Calculated properties

Formula; Case; Theory; Remark; Overall ESR hyperfine broadening from In, Ga and H nuclei (standard deviation σ) [mT]; RMS field spread σ_B of the whole In, Ga and H EPR hyperfine pattern about its center of gravity (largest single-nucleus contribution excluded) [mT]; Participation ratio P of the spin distribution (~170-atom cell, whole cell = 1)
low-density a-InGaZnO4 (ρ = 5.53 g/cm³); "O vacancy holding one H (charge 0; as H on metal; the missing O was bonded to 3 In and 1 Ga; nearest metals In at 1.9 Å, Zn at 2.1 Å, In at 2.3 Å, Ga at 3.0 Å and Ga at 3.5 Å)"; LAK on r2SCAN geometries; "not checked against measurements; a learned potential made the glass; this form is never the stable one in HSE06"; 398.5; 52.3; 0.047